Calculated properties

crystal, case, theory, remark, result
"GeF3-SnH3 + H2O2 reaction in water (Ge–Sn bond oxidation, cluster model of GeSn)", "3 further explicit waters, etchant at 1 mol/L, an alternative to the lowest path found, multistep oxidation", LC-ωPBE-D3(BJ)/SMD//B3LYP-D4, "this method missed its lab check; rough, as a constrained structure stands in for a saddle", ΔG‡ at 25 °C (maximum rise in G from the reactants or any prior minimum) 116.8 kJ/mol
"aq. HO2⁻ oxidation of Si(GeH3)(OH)2-GeH3 (Si-Ge bond, cluster model for SiGe)", "1 further explicit water, etchant at 1 mol/L, multistep oxidation", LC-ωPBE-D3(BJ)/SMD//B3LYP-D4, this method missed its lab check; with so few waters the barrier may be far off; ωB97M-V's barriers for Ge and SiGe are far above those from measured etch rates, ΔG‡ at 25 °C (maximum rise in G from the reactants or any prior minimum) 35.3 kJ/mol; base-10 logarithm of the per-bond Eyring rate in s⁻¹ at 25 °C and an etchant concentration of 1 mol L⁻¹ 6.6
"breaking of the Hf-O bond in a cluster model of HfO2, Hf(OH)3-OHf(OH)3, on reaction with HF in the aqueous phase", "3 further explicit waters, etchant at 1 mol/L, an alternative to the lowest path found, a path on which the metal first binds the new group", r²SCAN-D4/SMD//B3LYP-D4, "this method missed its lab check; the metal has fewer neighbors than in many solids, so may react far more easily than its film; the metal may hold too few waters; ωB97M-V's barriers on metals are below measured ones; forms with a further bridge, which can be much lower, were left out", ΔG‡ at 25 °C (maximum rise in G from the reactants or any prior minimum) 50.5 kJ/mol
HF-mediated Si–N bond cleavage in the Si(OH)3-NHSi(NH2)3 cluster model of SiN_x in water, "3 further explicit waters, etchant at 1 mol/L, associative path", ωB97M-V/C-PCM//B3LYP-D4, this method missed its lab check; ωB97M-V's Si-N barriers are far below those from measured etch rates, ΔG‡ at 25 °C (maximum rise in G from the reactants or any prior minimum) 43.2 kJ/mol; base-10 logarithm of the per-bond Eyring rate in s⁻¹ at 25 °C and an etchant concentration of 1 mol L⁻¹ 5.2